Simulation summary

La4AgAu3 (Pm); SevenNet-l3i5 (machine-learned potential); speed of sound (shear waves, polycrystal) 1.101 km s⁻¹; Debye temperature from elastic constants 121.8 K
Ca2SnSe4 (Cmmm), neutral Sn interstitial, 28-atom cell; N12-SX; calculated width of the largest electronic gap close to E_F 0.589 eV; calculated HOMO-LUMO energy gap ΔE_HL 0.000 eV
Ag4 Au1, thin (001)-oriented layer, roughly 10 Å in thickness, corresponding to a {100} face of the cubic parent; HSE12+SOC; calculated electronic band gap 0.00 eV
Pd1 Pt2 (I4/mmm), (110)-oriented surface, 7.8 Å thin film; PBEsol; work function Φ 5.55 eV